Calculated properties

Q: What does ωB97X-D3(BJ) give for gaseous SeMe(OtBu)⁻ (doublet, anion of: (tert-butoxo)(methyl)selenium)?
A: The distance between the central Se atom and a coordinating C atom is 1.940 angstrom, the Se–O interatomic distance is 2.450 angstrom and the carbon–selenium–oxygen angle is 80 deg.

Q: What does ωB97X-D3(BJ) give for gaseous SeMe(NEt2) (name: (diethylamido)(methyl)selenium)?
A: The distance between the central Se atom and a coordinating C atom is 1.942 angstrom, the Se–N interatomic distance is 1.839 angstrom and the carbon–selenium–nitrogen angle is 102 deg.